Simulation summary

Calculations on LaRhSn3 (space group I4mm) with DFT (r2SCAN) yield an elastic constant (C11) of 137 GPa, an elastic constant (C12) of 49.9 GPa, an elastic constant (C13) of 59.2 GPa, an elastic constant (C33) of 130 GPa, an elastic constant (C44) of 22.2 GPa and an elastic constant (C66) of 35.2 GPa.
Calculations on Cr2Mn21C6 (space group P1) with DFT (r2SCAN) yield an elastic constant (C45) of 3.2 GPa, an elastic constant (C46) of 1.4 GPa and an elastic constant (C56) of 6.6 GPa.